Simulation summary

Within hybrid DFT (HSE06), a Ga atom (bonded to 4 N at 1.94 to 1.97 Å; 3.4 Å from the defect's centre; 3.9 Å into the GaN from the interface at the N face (000-1) of GaN) at interstitial H (charge +1; 5.2 Å into the GaN from the interface at the N face (000-1) of GaN) in a stack of polar-oriented GaN with SiO2 overlayers (remark: one small model of the interface) is found to have a gallium partial atomic charge (IAO scheme, ground state) of 0.86 e.